| Compound | Symmetry | Case | Functional | Remark | ¹⁷O quadrupole coupling constant [MHz] | Voronoi atomic spin population ρ [electrons] |
|---|---|---|---|---|---|---|
| hafnium(IV) oxide | Pca21, no. 29 | Ta–Mg complex (Ta_{Hf}–Mg_{Hf}), charge 0, spin 1/2, about C1 symmetry, nucleus: O with 2 Hf at 1.99 to 2.08 Å and 1 Mg at 2.14 Å, 2.66 Å from the atom with the most spin | r2SCAN on HSE06 geometries | this charge is never the stable one; the electron may be partly the host's own | -0.95 | 0.060 |